When a surface Ni atom (bonded to 5 Si, and to Al of the adsorbate; 0.1 Å below the adsorbate-free surface's top heavy atom) beside reacted AlEt3 (split into C4H10Al (on Ni) and C2H5 (on Si)) on bare (010) surface of NiSi (space group Pnma, b < a and b < c) (surface concentration Γ = 0.89 nm⁻²) is calculated with r2SCAN+rVV10 (remark: the thin slab distorts; the surface is metastable, as it has a lower form; other products may be lower), the Ni-Si bond length (min) is 2.27 Å, the Ni-Si bond length (max) is 2.57 Å and the bond length between surface Ni and adsorbate Al is 2.46 Å.